DFT results

According to DFT-r2SCAN, the Si-terminated fluorite CoSi2(111) / 7 atomic planes of N-terminated rock-salt TaN(111) / Si-terminated fluorite CoSi2(111) junction (listed from the bottom up, matched at 9:13:9 surface cells, strained by up to 0.4%, each crystal's close-packed rows turned from the last one's by 14° then 14°, the two leads aligned) (remark: an idealized interface; a layer is distorted or partly rebuilt) has a net Bader charge per area of the lower CoSi2 of -1.2 e/nm², a net Bader charge per area of the TaN of 2.0 e/nm² and a net Bader charge per area of the upper CoSi2 of -0.8 e/nm².